DFT results

| compound | space group | case | functional | result |
|---|---|---|---|---|
| Y3N2S | P-3m1 | wavelength: 555, thickness: 200 | GGA-PBEsol | smallest principal plasma frequency ħω_p 2.10 eV; plasma frequency anisotropy ωp,mid/ωp,max along the principal axes 1; transparency bandwidth above the lowest plasmon energy 0.00 eV; optical reflectivity at a wavelength of 555 nm 11 %; plasmonic quality factor −ε1/ε2 at 555 nm 0.00; perceptual lightness L* 43 |
| AlTiN2 | P4/mmm | - | r2SCAN+rVV10 | smallest principal plasma frequency ħω_p 5.54 eV; plasma frequency anisotropy ωp,mid/ωp,max along the principal axes 1; solar absorptance of a flat surface 36 %; luminous transmittance in daylight (10 nm film) 91 %; plasmonic quality factor −ε1/ε2 at 633 nm 3.34; optical reflectivity at a wavelength of 633 nm 70 % |
| MgHfZrN3 | C2/m | - | r²SCAN | smallest principal plasma frequency ħω_p 4.73 eV; plasma frequency anisotropy ωp,mid/ωp,max along the principal axes 0.91; solar absorptance of a flat surface 50 %; luminous transmittance in daylight (200 nm film) 7 %; plasmonic quality factor −ε1/ε2 at 555 nm 0.00; optical reflectivity at a wavelength of 555 nm 10 % |
| Cs2LiCu5Se6 | P-4m2 | - | r²SCAN | smallest principal plasma frequency ħω_p 0.83 eV; plasma frequency anisotropy ωp,mid/ωp,max along the principal axes 1; solar absorptance of a flat surface 62 %; luminous transmittance in daylight (200 nm film) 7 %; plasmonic quality factor −ε1/ε2 at 555 nm 0.00; optical reflectivity at a wavelength of 555 nm 16 % |
| TeSe | P4/nmm | - | r2SCAN+rVV10 | smallest principal plasma frequency ħω_p 1.91 eV; plasma frequency anisotropy ωp,mid/ωp,max along the principal axes 1; solar absorptance of a flat surface 27 %; luminous transmittance in daylight (10 nm film) 40 %; plasmonic quality factor −ε1/ε2 at 633 nm 0.44; optical reflectivity at a wavelength of 633 nm 72 % |
| Sr2Nd4Y2Bi4O6Te | I4/mmm | - | r²SCAN | smallest principal plasma frequency ħω_p 0.01 eV; plasma frequency anisotropy ωp,mid/ωp,max along the principal axes 1; solar absorptance of a flat surface 51 %; luminous transmittance in daylight (10 nm film) 89 %; plasmonic quality factor −ε1/ε2 at 633 nm 0.00; optical reflectivity at a wavelength of 633 nm 46 % |
| Cs2HgSbCl6 | Fm-3m | wavelength: 633, thickness: 10 | r2SCAN+rVV10 | smallest principal plasma frequency ħω_p 2.55 eV; plasma frequency anisotropy ωp,mid/ωp,max along the principal axes 1; transparency bandwidth above the lowest plasmon energy 0.18 eV; optical reflectivity at a wavelength of 633 nm 9 %; plasmonic quality factor −ε1/ε2 at 633 nm 0.00; perceptual lightness L* 47 |
| LaB2C2 | P4/mbm | - | r²SCAN | smallest principal plasma frequency ħω_p 3.60 eV; plasma frequency anisotropy ωp,mid/ωp,max along the principal axes 1; solar absorptance of a flat surface 57 %; luminous transmittance in daylight (10 nm film) 61 %; plasmonic quality factor −ε1/ε2 at 633 nm 0.00; optical reflectivity at a wavelength of 633 nm 26 % |